{"compound": "tetragonal SrTiO3", "space_group": "I4/mcm", "system": "Cd on Ti's site, net spin 1 μB at charge -1 and 0 μB at charge -2", "method": "r2SCAN", "remark": "one charge is never the lowest (negative U); one charge would lose its carrier to a band; depends on the cell's size; may include a distortion of the host itself; from an extrapolated curve; such values missed their lab check", "relaxation energy (charge -1, from the geometry of charge -2) [eV]": 0.50, "Huang Rhys factor (charge -1, from the geometry of charge -2)": 9.9}
{"compound": "c-silicon", "system": "C_i-F_i associate, net spin moment: 1 μB for charge 0, 0 μB for charge -1", "method": "HSE06", "remark": "such values missed their lab check", "relaxation energy (charge 0, from the geometry of charge -1) [eV]": 0.10, "Huang Rhys factor (charge 0, from the geometry of charge -1)": 3.0, "effective phonon energy (charge 0, along the 0/-1 configuration coordinate) [meV]": 35, "relaxation energy (charge -1, from the geometry of charge 0) [eV]": 0.11, "Huang Rhys factor (charge -1, from the geometry of charge 0)": 2.9, "effective phonon energy (charge -1, along the 0/-1 configuration coordinate) [meV]": 37}